SOGGA predicts that an intermetallic Y2ScCu3(101) slab in P4/mmm, No. 123 (d_slab = 9.6 Å) has a mean density of states in a window of roughly ±0.2 eV centred on E_F of 0.806 states/eV per atom. optB88-vdW gives Al2B2N3As in Cm, No. 8 a mean density of states in a window of roughly ±0.2 eV centred on E_F of 0.117 states/eV per atom. PBEsol gives a (110) film of AuBi (about 10 Å thick, with Pd for the outermost Au) a mean density of states in a window of roughly ±0.2 eV centred on E_F of 0.666 states/eV per atom. PBEsol predicts that an intermetallic Mg5Zn(11-20) slab in P-6m2, No. 187 (d_slab = 4.7 Å) (remark: doubtful) has a mean density of states in a window of roughly ±0.2 eV centred on E_F of 0.604 states/eV per atom. BLYP predicts that the (100) surface of MgSc2Au2 in P4/mbm (11.5 Å film) (remark: doubtful: the cells may differ in a second way, such as a distortion that only some of them made, so their differences needn't come from the stated change) has a mean density of states in a window of roughly ±0.2 eV centred on E_F of 0.778 states/eV per atom. r2SCAN+SOC predicts that the (100) surface of PtCu3 in I4/mmm (5.6 Å film) has a mean density of states in a window of roughly ±0.2 eV centred on E_F of 0.393 states/eV per atom. r²SCAN predicts that the (100) facet of Hf2NiZnN (hafnium nickel zinc nitride) in P4/nmm, No. 129 (d_slab = 13.6 Å) has a mean density of states in a window of roughly ±0.2 eV centred on E_F of 0.428 states/eV per atom. WC predicts that intermetallic SrY4In5 in P4/mmm, No. 123 has a mean density of states in a window of roughly ±0.2 eV centred on E_F of 0.599 states/eV per atom. HSE06 gives the (010) facet of Ca3Al2Si2 (calcium aluminum silicide) in Immm, No. 71 (d_slab = 4.5 Å) a mean density of states in a window of roughly ±0.2 eV centred on E_F of 0.626 states/eV per atom. HSEsol predicts that an intermetallic FeCo2Pt(110) slab in P4mm, No. 99 (d_slab = 3.7 Å) (remark: doubtful: the cells may be in different spin or electronic states, so their differences needn't come from the stated change) has a mean density of states in a window of roughly ±0.2 eV centred on E_F of 0.343 states/eV per atom, an electron spin polarization in an energy window around E_F of -27.74 % and a maximum local spin moment of 3.518 Bohr magnetons. HSE06 predicts that an intermetallic W2Pt4Ni3(100) slab in C2/m, No. 12 (d_slab = 8.1 Å) has a mean density of states in a window of roughly ±0.2 eV centred on E_F of 0.443 states/eV per atom. r2SCAN+rVV10 predicts that the (110) surface of Ag2Al in P4/nmm (8.1 Å film) (remark: doubtful) has a mean density of states in a window of roughly ±0.2 eV centred on E_F of 0.328 states/eV per atom. HSE06 predicts that a Heusler InPd2Ti(110) slab (d_slab = 6.7 Å) has a mean density of states in a window of roughly ±0.2 eV centred on E_F of 0.515 states/eV per atom. r²SCAN predicts that an intermetallic Sr2CaAu(010) slab in Pnma, No. 62 (d_slab = 5.2 Å) has a mean density of states in a window of roughly ±0.2 eV centred on E_F of 0.922 states/eV per atom. HSEsol gives a Ru(10-11) slab (d_slab = 6.1 Å) a mean density of states in a window of roughly ±0.2 eV centred on E_F of 1.079 states/eV per atom. HSE06 predicts that intermetallic Ti3W4 in Fmm2, No. 42 has a mean density of states in a window of roughly ±0.2 eV centred on E_F of 0.812 states/eV per atom. vdW-DF3-opt1 predicts that the (10-10) surface of Y3CuAl5 in P-62m (6.0 Å film) has a mean density of states in a window of roughly ±0.2 eV centred on E_F of 0.848 states/eV per atom. r²SCAN predicts that CoZrBC in P4/nmm, No. 129 has a mean density of states in a window of roughly ±0.2 eV centred on E_F of 0.292 states/eV per atom. HISS gives an ordered Sn0.5Ge3.5C(100) slab in I-4m2, No. 119 (d_slab = 5.6 Å) (remark: doubtful: the cells may differ in a second way, such as a distortion that only some of them made, so their differences needn't come from the stated change) a mean density of states in a window of roughly ±0.2 eV centred on E_F of 0.275 states/eV per atom. r2SCAN+D3(BJ) predicts that the (100) facet of ScPd7As2 (scandium palladium arsenide) in I4/mmm, No. 139 (d_slab = 6.0 Å) has a mean density of states in a window of roughly ±0.2 eV centred on E_F of 0.469 states/eV per atom. PBEsol predicts that the (10-11) facet of Tb2O3 (terbium oxide) in P-3m1, No. 164 (d_slab = 8.3 Å) (remark: doubtful) has a mean density of states in a window of roughly ±0.2 eV centred on E_F of 2.561 states/eV per atom. SOGGA gives an intermetallic Co3Zn(110) slab in P4/mmm, No. 123 (d_slab = 8.9 Å) a mean density of states in a window of roughly ±0.2 eV centred on E_F of 1.202 states/eV per atom, an electron spin polarization in an energy window around E_F of -67.57 % and a maximum local spin moment of 1.802 Bohr magnetons. optB88-vdW gives an intermetallic Zr6VGa2(10-10) slab in P-62m, No. 189 (d_slab = 6.5 Å) a mean density of states in a window of roughly ±0.2 eV centred on E_F of 1.526 states/eV per atom. PBEsol predicts that AuAsTe in C2/m has a mean density of states in a window of roughly ±0.2 eV centred on E_F of 0.306 states/eV per atom. HISS predicts that intermetallic Sr3MgIn in Cmcm, No. 63 has a mean density of states in a window of roughly ±0.2 eV centred on E_F of 0.535 states/eV per atom. MVS predicts that an intermetallic ScPtCu(100) slab in I4mm, No. 107 (d_slab = 5.0 Å) (remark: doubtful) has a mean density of states in a window of roughly ±0.2 eV centred on E_F of 0.761 states/eV per atom. r2SCAN+SOC gives a beta-SnLi(001) slab (d_slab = 4.3 Å) a mean density of states in a window of roughly ±0.2 eV centred on E_F of 0.527 states/eV per atom. PBEsol predicts that an α-IrV(100) slab (d_slab = 8.6 Å) has a mean density of states in a window of roughly ±0.2 eV centred on E_F of 1.242 states/eV per atom. HSE06 predicts that the (11-20) surface of Hf3VAl2C2 in P3m1 (6.3 Å film) has a mean density of states in a window of roughly ±0.2 eV centred on E_F of 0.414 states/eV per atom. r²SCAN predicts that a (001) slab of intermetallic MoPt6Ni5 (film thickness ca. 11 Å, Miller indices {110} in the underlying tetragonal lattice, Fe substitution at the outermost Ni positions) (remark: doubtful) has a mean density of states in a window of roughly ±0.2 eV centred on E_F of 0.802 states/eV per atom, an electron spin polarization in an energy window around E_F of -46.22 % and a maximum local spin moment of 3.415 Bohr magnetons. r²SCAN predicts that an intermetallic Zr2AuAl2(100) slab in P4/mbm, No. 127 (d_slab = 19.7 Å) has a mean density of states in a window of roughly ±0.2 eV centred on E_F of 0.423 states/eV per atom. PBEsol gives Ba4SnP (barium tin phosphide) in P4/mmm, No. 123 a mean density of states in a window of roughly ±0.2 eV centred on E_F of 0.693 states/eV per atom, a G_H of 10.03 GPa, a polycrystalline Young's modulus (Hill) of 26.60 GPa, a single-crystal elastic constant C11 of 40.16 GPa, a single-crystal elastic constant C12 of 22.78 GPa and a single-crystal elastic constant C13 of 12.83 GPa.